DFT results

- the gas-phase dissociation Mo(cod)(CO)3 → Mo(cod)(CO)2 + CO, cod: 1,5-cyclooctadiene: ωB97M-V//ωB97X-D3(BJ) (remark: not checked against measurements) bond dissociation energy D_0 1.82 eV
- gas-phase dissociation AlCpCl2 → AlCpCl + Cl: ωB97M-V//ωB97X-D3(BJ) (remark: not checked against measurements) bond dissociation energy D_0 4.91 eV
- loss of SiCl3 from Zn(SiCl3)Cl to give ZnCl in the gas phase: r2SCAN-D4//ωB97X-D3(BJ) (remark: not checked against measurements) bond dissociation energy D_0 2.88 eV
- the gas-phase dissociation HfF4(PH3) → HfF3(PH3) + F: PBE0-D3(BJ)//ωB97X-D3(BJ) (remark: not checked against measurements) bond dissociation energy D_0 6.77 eV
- the gas-phase dissociation n-C6H14 → CH3CH2CHCH2CH2CH3 + H, parent molecule: hexane: r2SCAN-D4//ωB97X-D3(BJ) (remark: not checked against measurements) bond dissociation energy D_0 3.93 eV
- the gas-phase dissociation Os(OH) → Os + OH: r2SCAN-D4//ωB97X-D3(BJ) (remark: not checked against measurements; includes a large, rough spin-orbit shift) bond dissociation energy D_0 4.00 eV
- TeOF2 → TeF2 + O (gas phase): PBE0-D3(BJ)//ωB97X-D3(BJ) (remark: not checked against measurements) bond dissociation energy D_0 4.26 eV
- IrS3 → IrS2 + S (gas phase): PBE0-D3(BJ)//ωB97X-D3(BJ) (remark: not checked against measurements) bond dissociation energy D_0 3.92 eV
- gas-phase dissociation TiF(NMe2) → TiF + NMe2: PBE0-D3(BJ)//ωB97X-D3(BJ) (remark: not checked against measurements) bond dissociation energy D_0 3.42 eV
- ReCl4 → ReCl3 + Cl (gas phase): B2GP-PLYP-D3(BJ)//ωB97X-D3(BJ) (remark: not checked against measurements) bond dissociation energy D_0 3.33 eV
- WBr4 → WBr3 + Br (gas phase): PBE0-D3(BJ)//ωB97X-D3(BJ) (remark: not checked against measurements) bond dissociation energy D_0 3.31 eV
- the gas-phase dissociation SiF3(NHtBu) → SiF3 + NHtBu: PBE0-D3(BJ)//ωB97X-D3(BJ) (remark: not checked against measurements) bond dissociation energy D_0 4.68 eV
- CoI(CO)2 → Co(CO)2 + I (gas phase): r2SCAN-D4//ωB97X-D3(BJ) (remark: not checked against measurements; the double hybrid and the other functionals disagree) bond dissociation energy D_0 2.74 eV
- loss of OH from RhCl2(OH) to give RhCl2 in the gas phase: CCSD(T)//ωB97X-D3(BJ) (remark: not checked against measurements; some of this molecule's thresholds have a large triples correction; a ground state's spin is unsure) bond dissociation energy D_0 2.30 eV
- SbH2(NH2) → SbH(NH2) + H (gas phase): PBE0-D3(BJ)//ωB97X-D3(BJ) (remark: not checked against measurements) bond dissociation energy D_0 2.59 eV
- gas-phase dissociation Zr(NMe2)(OH) → Zr(NMe2) + OH: ωB97M-V//ωB97X-D3(BJ) (remark: not checked against measurements; a ground state's spin is unsure; spin-contaminated) bond dissociation energy D_0 5.43 eV